Calculated properties

Calculations on the amorphous phase of Ti₅₄Al₃₆N₁₀ (amorphized by a melt-quench cycle) with r2SCAN on PBEsol geometries (remark: a learned potential made the glass) yield an approximate Ti contribution to the projected density of states at the Fermi level of 96 %, an approximate Al contribution to the projected density of states at the Fermi level of 3 % and an approximate N contribution to the projected density of states at the Fermi level of 1 %. With r2SCAN on PBEsol geometries, we obtain for randomly placed Cl atoms on Si sites in NiSi [Pnma] (3.1 per 100 lattice sites, or 6% of the Si sites) an approximate Ni share of the projected DOS at the Fermi level of 80 %, an approximate Si share of the projected DOS at the Fermi level of 17 % and an approximate Cl share of the projected DOS at the Fermi level of 3 %. Calculations on S randomly substituted for N in cubic TiN [Fm3̄m, no. 225] (2.9 defects per 100 lattice sites, i.e. 6% of the N sublattice) with r2SCAN on PBEsol geometries yield an approximate Ti share of the projected DOS at the Fermi level of 89 %, an approximate N share of the projected DOS at the Fermi level of 10 % and an approximate S share of the projected DOS at the Fermi level of 1 %. Calculations on boron atoms inserted at random interstitial positions in cubic Al₃Sc [Pm3̄m, no. 221] (c = 2.9/100 per lattice site) with r2SCAN on PBEsol geometries yield an approximate Sc share of the projected DOS at the Fermi level of 66 %, an approximate Al share of the projected DOS at the Fermi level of 31 % and an approximate B share of the projected DOS at the Fermi level of 3 %. Calculations on atomic site-swapping disorder in trigonal Pt₂Al₃ [P3̄m1, no. 164] (long-range atomic order 0.00, ordered limit 1, random limit 0) with r2SCAN on PBEsol geometries (remark: the lattice partly rebuilt itself on relaxing; a cell changed shape, which a film might not allow; not fully relaxed) yield an approximate Al share of the projected DOS at the Fermi level of 22 % and an approximate Pt share of the projected DOS at the Fermi level of 78 %. Calculations on I randomly substituted for Mo in cubic Mo [Im3̄m, no. 229] (c = 6.0/100 per lattice site) with r2SCAN on PBEsol geometries yield an approximate Mo share of the projected DOS at the Fermi level of 98 % and an approximate I share of the projected DOS at the Fermi level of 2 %. With r2SCAN on PBEsol geometries, we obtain for the amorphous phase of Ti₆₀Si₁₅O₂₅ (amorphized by a melt-quench cycle) (remark: a learned potential made the glass) an approximate Ti contribution to the projected density of states at the Fermi level of 96 %, an approximate Si contribution to the projected density of states at the Fermi level of 2 % and an approximate O contribution to the projected density of states at the Fermi level of 3 %.